crystal & space group & system & theory & calculated VBM–CBM gap [eV] \\
\hline
GeHgSeTe & P-6m2 & - & LDA & 0.00 \\
Co1 Ga1 Sc1 Zn1 & F-43m & - & vdW-DF3-opt1 & 0.00 \\
MgAg2GeSe4 & I-4 & +0.8% uniaxial strain along [100] & PBEsol & 0.40 \\
Au4 Ti1 & I4/m & uniaxially strained by +0.75% along [100] & r2SCAN+SOC & 0.00 \\